Simulation summary

Au (space group Fm-3m), Sc_Au at the unstable stacking fault along the 1/6[11-2] slip path on (111) | RPBE on r2SCAN geometries (remark: not checked against measurements) | segregation energy (on the site nearest the fault plane, negative if bound): 0.040 eV | segregation energy (on the lowest site near the fault, negative if bound): -0.010 eV
bare Ag(111), ordered monolayer of the thiol C11H24S (R-SH → RS* + ½ H2, R = undecyl), 4.63 molecules per nm², 1 per cell | r2SCAN+rVV10 on rev-vdW-DF2 geometries (remark: not checked against measurements) | work function of the uncoated surface: 4.53 eV